First-principles data

GGA-PBEsol run on HgMnK2Cl6 (P-1, #2) (remark: not the ground state; without LO-TO splitting) finished: ω_max(Γ) = 256 1/cm
GGA-PBEsol run on CoFe2Mn2 (R3m, #160) (remark: without LO-TO splitting) finished: ω_max(Γ) = 296 1/cm
PET-OMat-S (machine-learned potential) run on Rb2NaRhCl6 (P-3m1) (remark: without LO-TO splitting) finished: ω_max(Γ) = 299 1/cm
PET-OMat-S (machine-learned potential) run on Ni5Pt4Ir (P4/mmm, #123) (remark: without LO-TO splitting) finished: ω_max(Γ) = 247 1/cm
PET-OMAD-S (machine-learned potential) run on Ir2Ba2BGe2 (C2/m, #12) (remark: without LO-TO splitting) finished: ω_max(Γ) = 856 1/cm
PET-OMAD-S (machine-learned potential) run on Y2PtTe (R3m) (remark: without LO-TO splitting) finished: ω_max(Γ) = 192 1/cm
GGA-PBEsol run on Ti2Ag3 (P4/nmm) (remark: without LO-TO splitting) finished: ω_max(Γ) = 286 1/cm
GGA-PBEsol run on Hg2Zn3SeTe4 (R3m) (remark: without LO-TO splitting) finished: ω_max(Γ) = 217 1/cm
PET-OMat-S (machine-learned potential) run on TaRh8 (I4/mmm) (remark: without LO-TO splitting) finished: ω_max(Γ) = 216 1/cm
GGA-PBEsol run on W4Mo3 (C2/m) (remark: without LO-TO splitting) finished: ω_max(Γ) = 249 1/cm
PET-OMat-S (machine-learned potential) run on Hf6CoPd2 (Amm2) (remark: without LO-TO splitting) finished: ω_max(Γ) = 221 1/cm
GGA-PBEsol run on NiPt3Co4 (Immm, #71) (remark: without LO-TO splitting) finished: ω_max(Γ) = 245 1/cm
PET-OMat-S (machine-learned potential) run on Pt4Pd3Sb (I4/mmm) (remark: without LO-TO splitting) finished: ω_max(Γ) = 185 1/cm
GGA-PBEsol run on Ga6Mg2Ba (Immm, #71) (remark: without LO-TO splitting) finished: ω_max(Γ) = 308 1/cm
MACE-MPA-0+D3(BJ) (machine-learned potential) run on TaGaSrO5 (C2/c, #15) (remark: without LO-TO splitting) finished: ω_max(Γ) = 884 1/cm
GGA-PBEsol run on Zn2Ag3F8 (C2/m, #12) (remark: without LO-TO splitting) finished: ω_max(Γ) = 422 1/cm
PET-OMat-S (machine-learned potential) run on MgAu5Cu4 (P4/mmm) (remark: without LO-TO splitting) finished: ω_max(Γ) = 242 1/cm
GGA-PBEsol run on AlAg2Te3 (Cc, #9) (remark: without LO-TO splitting) finished: ω_max(Γ) = 307 1/cm
GGA-PBEsol run on CoIrMo2 (P4/mmm, #123) (remark: without LO-TO splitting) finished: ω_max(Γ) = 247 1/cm
PET-OMat-S (machine-learned potential) run on MnSrTeO6 (P312, #149) (remark: without LO-TO splitting) finished: ω_max(Γ) = 653 1/cm
GGA-PBEsol run on AlRu4Ta3 (R-3m, #166) (remark: without LO-TO splitting) finished: ω_max(Γ) = 316 1/cm
PET-OMat-S (machine-learned potential) run on Cu4PtRh (P4/mmm, #123) (remark: without LO-TO splitting) finished: ω_max(Γ) = 245 1/cm
GGA-PBEsol run on Ga2Mg5Ca (Immm, #71) (remark: without LO-TO splitting) finished: ω_max(Γ) = 279 1/cm
MEAM (force field) run on Pd2Co5 (C2/m, #12) (remark: without LO-TO splitting) finished: ω_max(Γ) = 325 1/cm
PET-MAD-S 1.6 (machine-learned potential) run on AlTi8Sb2 (C2/m, #12) (remark: without LO-TO splitting) finished: ω_max(Γ) = 304 1/cm
MACE-MPA-0 (machine-learned potential) run on MoHfN (P4/nmm, #129) (remark: without LO-TO splitting) finished: ω_max(Γ) = 602 1/cm
GGA-PBEsol run on Zn2Cd3SeTe4 (Imm2, #44) (remark: without LO-TO splitting) finished: ω_max(Γ) = 191 1/cm
GGA-PBEsol run on HgAs2 (P-3m1, #164) (remark: without LO-TO splitting) finished: ω_max(Γ) = 231 1/cm
GGA-PBEsol run on Sc6Sb5Te (C2/m) (remark: without LO-TO splitting) finished: ω_max(Γ) = 236 1/cm
GGA-PBEsol run on ZnAg2La (R-3m, #166) (remark: without LO-TO splitting) finished: ω_max(Γ) = 161 1/cm
GGA-PBEsol run on K3Cl2I (P-3m1, #164) (remark: without LO-TO splitting) finished: ω_max(Γ) = 169 1/cm
SevenNet-0 (machine-learned potential) run on InZn2AgSr (Imm2, #44) (remark: without LO-TO splitting) finished: ω_max(Γ) = 146 1/cm